## ordered Mg$_{0.125}$Zn$_{0.875}$Se in #216, hydrogen-for-selenium substitution, site 16e of an ordered alloy, neighbours 3×Zn and 1×Mg, ⟨d⟩ = 2.47 Å
r2SCAN with HSE06 band edges results
remark: such peaks were too low in GaN; this method missed its lab check on levels
emission peak energy for radiative hole capture in charge state -1: 0.68 eV